Within r²SCAN, NbAg2Zn3 in P4/mmm is found to have a nearest-neighbour Ag–Zn distance of 2.77 Å and a nearest-neighbour Nb–Zn distance of 2.83 Å.
KBePuSe3 in P2_1/m was studied in r2SCAN+rVV10, where its nearest-neighbour Be–Se distance equals 2.18 Å, its nearest-neighbour Pu–Se distance equals 2.88 Å and its nearest-neighbour K–Se distance equals 3.28 Å.
Within r²SCAN, Sc6Ga2N in Fm-3m is found to have a nearest-neighbour Sc–N distance of 2.16 Å and a nearest-neighbour Sc–Ga distance of 3.10 Å.
NbI5Br in Cm was studied in r2SCAN+rVV10, where its nearest-neighbour Nb–Br distance equals 2.42 Å and its nearest-neighbour Nb–I distance equals 2.68 Å.
Sr3Pd2Ge3 in Cmcm was studied in r²SCAN, where its nearest-neighbour Pd–Ge distance equals 2.54 Å and its nearest-neighbour Sr–Ge distance equals 3.16 Å.
Na2PbNpBr8 in P2/m was studied in r2SCAN+U, where its nearest-neighbour Np–Br distance equals 2.77 Å, its nearest-neighbour Na–Br distance equals 2.85 Å and its nearest-neighbour Pb–Br distance equals 2.92 Å.
La2PbSe in I4_1/amd was studied in r2SCAN+rVV10, where its nearest-neighbour La–Se distance equals 3.11 Å and its nearest-neighbour La–Pb distance equals 3.19 Å.
Nd3Co13B2 in P6/mmm was studied in r²SCAN, where its nearest-neighbour Co–B distance equals 2.06 Å, its NN Co–Co separation equals 2.39 Å and its nearest-neighbour Nd–Co distance equals 2.93 Å.
TlPtIO6 in P312 was studied in r²SCAN, where its nearest-neighbour I–O distance equals 1.92 Å, its nearest-neighbour Pt–O distance equals 2.01 Å and its nearest-neighbour Tl–O distance equals 2.82 Å.
Mo2CuAl5 in P4/mmm was studied in r²SCAN, where its NN Al–Al separation equals 2.66 Å, its nearest-neighbour Mo–Al distance equals 2.66 Å and its nearest-neighbour Mo–Cu distance equals 2.66 Å.
Rb4NpPu3Te8 in R-3m was studied in r2SCAN+rVV10, where its nearest-neighbour Np–Te distance equals 3.16 Å, its nearest-neighbour Pu–Te distance equals 3.16 Å and its nearest-neighbour Rb–Te distance equals 3.63 Å.
Within r²SCAN, Sc4TiIn3 in I4/mmm is found to have a nearest-neighbour Sc–In distance of 3.01 Å and a nearest-neighbour Sc–Ti distance of 3.06 Å.
Rh2SbAs in Pmn21 was studied in r²SCAN, where its nearest-neighbour Rh–As distance equals 2.46 Å and its nearest-neighbour Rh–Sb distance equals 2.59 Å.
Sb4Se3 in R-3m was studied in r2SCAN+rVV10, where its nearest-neighbour Sb–Se distance equals 2.82 Å and its NN Sb–Sb separation equals 2.86 Å.
LaNi3Pt2 in Cmmm was studied in r²SCAN, where its NN Ni–Ni separation equals 2.41 Å, its nearest-neighbour Ni–Pt distance equals 2.56 Å and its nearest-neighbour La–Ni distance equals 3.01 Å.
NaPaTe2 in R-3m was studied in r2SCAN+rVV10, where its nearest-neighbour Pa–Te distance equals 3.13 Å and its nearest-neighbour Na–Te distance equals 3.18 Å.
Rb3Li2PbCl9 in P-3m1 was studied in r2SCAN+rVV10, where its nearest-neighbour Li–Cl distance equals 2.28 Å, its nearest-neighbour Pb–Cl distance equals 2.53 Å and its nearest-neighbour Rb–Cl distance equals 3.41 Å.
Cs2RuI2F4 in C2/m was studied in r2SCAN+rVV10, where its nearest-neighbour Ru–F distance equals 1.93 Å, its nearest-neighbour Ru–I distance equals 2.70 Å and its nearest-neighbour Cs–F distance equals 3.02 Å.
Within r²SCAN, Y3SeO7 in C2221 is found to have a nearest-neighbour Se–O distance of 1.80 Å and a nearest-neighbour Y–O distance of 2.20 Å.
Within r2SCAN+rVV10, La4AsSe3 in Pm-3m is found to have a nearest-neighbour La–As distance of 3.05 Å and a nearest-neighbour La–Se distance of 3.05 Å.
Pt5SiAs in P4/mmm was studied in r²SCAN, where its nearest-neighbour Pt–Si distance equals 2.44 Å and its nearest-neighbour Pt–As distance equals 2.76 Å.
Ca2La2RhPt2 in C2/m was studied in r²SCAN, where its nearest-neighbour La–Rh distance equals 2.82 Å, its nearest-neighbour Ca–Rh distance equals 2.95 Å and its nearest-neighbour Ca–Pt distance equals 2.96 Å.
Within r2SCAN+rVV10, BaYbCdP2 in Cmc2_1 is found to have a nearest-neighbour Cd–P distance of 2.58 Å, a nearest-neighbour Yb–P distance of 2.81 Å and a nearest-neighbour Ba–P distance of 3.22 Å.
Within r²SCAN, ordered Mg0.5Zn0.5Cu2 in F-43m is found to have a NN Cu–Cu separation of 2.42 Å, a nearest-neighbour Cu–Zn distance of 2.84 Å and a nearest-neighbour Mg–Cu distance of 2.84 Å.